With r²SCAN, we obtain for the (01-15) face of ScAlCO in R-3m a γ_surf of 1.69 J m-2.
With r²SCAN, we obtain for the (11-20) face of Mn2In2Ge in P-3m1 a γ_surf of 0.81 J m-2.
Calculations on the (111) face of TlBa2NbO6 in C2/m with r²SCAN yield a γ_surf of 1.01 J m-2.
With r²SCAN, we obtain for the (101) surface of Nb2VC3 in C2/m a γ_surf of 1.51 J m-2.
With r²SCAN, we obtain for the (100) face of Ba5Ta2O10 in Cmc21 a γ_surf of 0.69 J m-2.
Calculations on the (110) surface of ZrSiO4 in I41/amd with r2SCAN+rVV10 yield a γ_surf of 1.63 J m-2.
Calculations on the (10-11) surface of LuCuS2 in P3m1 with r²SCAN (remark: may be polar) yield a γ_surf of 0.61 J m-2.
Calculations on the (311) face of HgIn2O4 in Fd-3m with r²SCAN (remark: may be polar) yield a γ_surf of 1.16 J m-2.
Calculations on the (102) face of AgMg2AlS4 in I-42m with r2SCAN+rVV10 yield a γ_surf of 0.77 J m-2.
With r2SCAN+rVV10, we obtain for the (100) face of Y3CBi in Cmmm a γ_surf of 1.03 J m-2.
Calculations on the (301) face of Ta4W in I4/m with r2SCAN+rVV10 yield a γ_surf of 3.34 J m-2.
With r²SCAN, we obtain for the (10-11) face of Ti3C2P in P63/mmc a γ_surf of 2.13 J m-2.
With r²SCAN, we obtain for the (101) face of Sr2CaSi2N2 in P21/m a γ_surf of 0.93 J m-2.
With r²SCAN, we obtain for the (10-10) surface of CaCu5-type LaNi5 in P6/mmm a γ_surf of 1.84 J m-2.
With r²SCAN, we obtain for the (111) face of Al2Ge2O7 in C2/c a γ_surf of 1.45 J m-2.
Calculations on the (110) face of Sc4TaRu5 in P4/mmm with r²SCAN yield a γ_surf of 2.27 J m-2.